WMo2S4Te2 (Cm, No. 8)
functional: rVV10
energy of formation: -0.66 eV/atom

Rh3Ga (Pm-3m)
functional: r2SCAN meta-GGA
energy of formation: -0.28 eV/atom

NaLiSeO4 (I-4)
functional: DFT-LDA
remark: doubtful: it includes the strain energy of another functional's geometry
energy of formation: -1.57 eV/atom

Mg3Sc2Ru (P4/mmm, No. 123)
functional: HSE06 hybrid DFT
remark: doubtful: it includes the strain energy of another functional's geometry
energy of formation: -0.35 eV/atom

KLiCdS2 (P2/c, No. 13)
functional: r2SCAN meta-GGA
energy of formation: -1.12 eV/atom

ordered In0.25Ga0.75Sb0.5As0.5 (R3m, No. 160)
functional: r2SCAN meta-GGA
energy of formation: -0.31 eV/atom

MgGeN2 (I-42d, No. 122)
functional: r2SCAN+D3(BJ)
remark: doubtful: it includes the strain energy of another functional's geometry
energy of formation: -0.75 eV/atom

Na2PtS2 (Immm)
functional: r2SCAN meta-GGA
energy of formation: -1.03 eV/atom

Sc6Sn2C (Fm-3m, No. 225)
functional: LAK
energy of formation: -0.58 eV/atom

Al3P2As (Pmn21, No. 31)
functional: DFT-LDA
energy of formation: -0.56 eV/atom

ZrHfAg (P4/nmm, No. 129)
functional: PET-OMAD-S (machine-learned potential)
energy of formation: -0.04 eV/atom

CaSnAs2 (I-42d, No. 122)
functional: PET-OMat-S (machine-learned potential)
energy of formation: -0.48 eV/atom